Computed values

CoMnFe₂O₆ [R3] | r2SCAN+U | magnetic moment 0.00 μB/atom
(H₃O)Na₂(HSO₄)(SO₄)·H₂O [P1] | DFT (r2SCAN) | magnetic moment 0.00 μB/atom
trirutile LiV₂F₆ | r2SCANh | magnetic moment 0.56 μB/atom
TlTiF4 [Imma] | DFT (r2SCAN) | magnetic moment 0.00 μB/atom
CaPt₂Si₂ [I4/mmm] | DFT (r2SCAN) | magnetic moment 0.00 μB/atom
CsZnCl₃ [Pnma] | r2SCAN+rVV10 | magnetic moment 0.00 μB/atom
CuCdPS₄ [P4̄2c] | DFT (r2SCAN) | magnetic moment 0.00 μB/atom
HoCu₄Pb [F4̄3m] | DFT (r2SCAN) (remark: 4f moments left out) | magnetic moment 0.00 μB/atom
AgScS₂ [R3m] | DFT (r2SCAN) | magnetic moment 0.00 μB/atom
Sr₂Ni₂O₃F₂ [Fmmm] | DFT (r2SCAN) | magnetic moment 0.00 μB/atom
Cs₂MnCrS₄ [C2] | r2SCAN+rVV10 | magnetic moment 0.00 μB/atom
MnSn2Se3 [P21/m] | DFT (r2SCAN) | magnetic moment 0.00 μB/atom
NaCu3Te2 [R-3m] | hybrid DFT (HSE06) | magnetic moment 0.00 μB/atom
mercury(II) cyanamide [P2₁/c] | r2SCAN+rVV10 | magnetic moment 0.00 μB/atom
ScNiAs [P6̄2m] | DFT (PBE) | magnetic moment 0.00 μB/atom
Mg₅N₂S₂ [R3̄m] | DFT (r2SCAN) | magnetic moment 0.00 μB/atom
MnCrAsO₆ [P4̄2₁m] | r2SCAN+U | magnetic moment 0.00 μB/atom
LiSrBi [Pnma] | DFT (PBE) | magnetic moment 0.00 μB/atom
lutetium oxybromide [P4/nmm] | HSEsol | magnetic moment 0.00 μB/atom
double perovskite Ba₂MgUO₆ | r2SCAN+U | magnetic moment 0.00 μB/atom
Ti₂Si₃O₁₀ [Fdd2] | DFT (r2SCAN) | magnetic moment 0.00 μB/atom
BaAc2Th2O8 [R-3m] | DFT (r2SCAN) | magnetic moment 0.00 μB/atom
BaPd [Cmcm] | DFT (r2SCAN) | magnetic moment 0.00 μB/atom
SrMgH4 [Cmc21] | DFT (r2SCAN) | magnetic moment 0.00 μB/atom